First-principles data

Compound; System; Theory; Remark; Result
amorphous In-Ga-Zn-O (In:Ga:Zn = 2:3:1); "In atom (with a share of the trapped electrons; neighbours O at 2.16, 2.16, 2.26 and 2.54 Å; nearest metal Ga at 2.67 Å; 1.78 Å from the defect) at an O vacancy holding one H (charge -1; as H on metal; the missing O was bonded to 1 In and 2 Ga; nearest metals In at 1.8 Å, Ga at 1.8 Å, Ga at 2.4 Å, Zn at 2.8 Å and In at 2.9 Å)"; LAK on r²SCAN geometries; "such values missed their lab check, which had only other elements; a learned potential made the glass; metals trap two of the electrons, and in HSE06 such forms are almost never as stable as charge +1"; "nuclear quadrupole interaction constant C_Q(¹¹⁵In) -403 MHz; asymmetry parameter of the nuclear quadrupole interaction 0.35"
Si3H8(ads) → SiH3SiHSiH3(ads) + H(ads) on Si-terminated IrSi(011), axes b < a < c, at an F precoverage of 5.1 nm⁻²; 1.57 nm² cell; harmonic transition-state theory on rev-vdW-DF2; "this method missed its lab check on clean surfaces' barriers; any barrier to entering the layer is left out; the saddle is mainly another motion than the bond's breaking"; log10 of the unblocked reaction probability per gas-surface encounter at 300 °C (no blocking by the layer) 0.0
interstitial H near the interface of amorphous La2O3 on amorphous SiO2; 3.0 Å into the amorphous La2O3 from interface 2, bonded to 1 La + 1 O at charge +1, bonded to 3 La at charge -1; HSE06 hybrid DFT; "one site in one model; a metastable level; the H stays a proton, with its electrons on the stack's own atoms; not converged with the cell's size; its depth differs with its charge; this method missed its lab check; includes rebonding"; "E − EV of amorphous La2O3 for the vertical -1 → 0 transition -0.20 eV; ionic relaxation energy in charge state 0 after a vertical transition from charge state -1 1.78 eV; mass-weighted displacement ΔQ between charge states 0 and -1 19.5 amu^½ Å"
reaction TaCp(NH)* → TaCpN* + H* on N-terminated ε-TaN(10-11); -; harmonic transition-state theory on rev-vdW-DF2; "this method missed its lab check on barriers; the barrier may be too low, as DFT didn't follow the whole path"; "log10 k_fwd (s⁻¹) at 200 °C 6.7; log10 k_fwd (s⁻¹) at 300 °C 7.8; log10 k_fwd (s⁻¹) at 400 °C 8.6; log10 of the site-normalized backward rate constant in s⁻¹ at unit coverages, 300 °C 0.9"
gaseous BEtCl2; name: dichloro(ethyl)borane; binary-encounter-Bethe (BEB) theory on Hartree-Fock orbitals with an ωB97M-V threshold; this method missed its lab check; maximum total EI cross section 13.2 Å²
BN; primary knock-on boron atom, hexagonal BN structure, bonded to 3 N, 192-atom cell at 0 K, at r2SCAN+rVV10's lattice, kicked along [0.82 0.18 -1 0.92], 69° from pointing at a bonded neighbour, on a line that passes 0.7 Å from the B atom 4.3 Å ahead, one trajectory after a recoil of 35.7 eV; r²SCAN molecular dynamics; -; E_kin of the PKA at 256.26 fs 0.06 eV
Sn-doped cubic SrTiO3 (Pm-3m) with 6.25% of the Ti sites substituted (1.0×10²¹ cm⁻³); periodic array of neutral dopants, at the undoped r2SCAN lattice, no spin-orbit coupling; r2SCAN meta-GGA; "the same calculation in HSE06 missed its lab check; forms that distort the whole host were lower"; theoretical doping-induced change in the separation of the host-like conduction and valence band edges 0.078 eV
4H-SiC(0001), with one H on each top Si atom; reaction Si-H* + SiH3(NiPr2) → Si-SiH3* + HNiPr2 (ligand exchange on a hydrogen-ended surface), 0.98 nm² cell; rev-vdW-DF2//r²SCAN+rVV10; "not checked against measurements; on the hexagonally stacked one of this polytype's two terraces"; "E_ads before reaction (negative = bound) -0.44 eV; overall reaction energy ΔE (isolated reactants → isolated products) 0.26 eV; reaction energy ΔE from non-interacting reactants to adsorbed products, desorption not included -0.08 eV; desorption energy E_des of the gaseous product 0.33 eV"
amorphous HfO2 with 6.7 F atoms/nm²; "surface Hf atom (bonded to 3 O and 3 F, and to N of the adsorbate; 2.6 Å below the adsorbate-free surface's top heavy atom) beside intact adsorbed HfCp(NMe2)3, coverage 0.84 per nm²"; r²SCAN ΔSCF on r²SCAN+rVV10 geometries; "its lab check passed, but had no case like this; one small patch, and a learned potential made the glass; the surface is metastable, as it has a lower form; its calibration, in a metal, may not carry over; less sure for a transition metal in a compound"; binding energy Eb of the hafnium 4f7/2 level with respect to the vacuum level of the surface without adsorbates (calibrated to one measured line) 22.55 eV
homogeneous gas-phase protolytic reaction between RuOClF3 and HCl producing RuOCl2F2 and HF; -; ωB97M-V//ωB97X-D3(BJ); -; "Eckart transmission coefficient for the highest-energy transition state at 100 °C 1.3; Eckart transmission coefficient for the highest-energy transition state at 200 °C 1.2; Eckart transmission coefficient for the highest-energy transition state at 300 °C 1.1; Eckart transmission coefficient for the highest-energy transition state at 400 °C 1.1"
bilayer of GaSe-type Ga2SSe (S-Ga-Ga-Se from the bottom) on GaSe-type Ga2SSe (Se-Ga-Ga-S from the bottom) sliding from AbbA BaaB to AbbA CbbC stacking; sites lettered from the bottom, anions in capitals; rev-vdW-DF2; not checked against measurements; lattice constant set equal to that of the freestanding monolayer 3.693 Å
clean (110) surface of molybdenum; gain peak (mostly the antisymmetric deformation of CH3 bonded to Al and Mo) in the infrared difference spectrum (after less before, reacting groups only, field normal to the surface, 20 cm-1 line width) of the step AlHMe2 → AlMe2* + H*, 1.1 nm² cell; r²SCAN+rVV10; "such values missed their lab check in r2SCAN+rVV10; the product may have lower forms"; harmonic normal-mode frequency 1420 cm^-1